First-principles data

reactant complex of the oxidative addition Ir(Me-amd)(CO) + HI → IrH(Me-amd)I(CO) in the gas phase, singlet; Me-amd: N,N'-dimethylacetamidinate by PBE0-D3(BJ)//ωB97X-D3(BJ) (remark: not checked against measurements) → H$_{rel}$ (298 K, separated reactants as zero) -118.3 kJ mol⁻¹